{"formula": "Zr₄FeNiAs₂", "sg": "No. 6", "xc": "DFT (PBEsol)", "volume [Å³ per atom]": 17.2}
{"formula": "ZrZnInAl", "sg": "Pmmm", "xc": "PET-OMat-S (machine-learned potential)", "volume [Å³ per atom]": 18.8}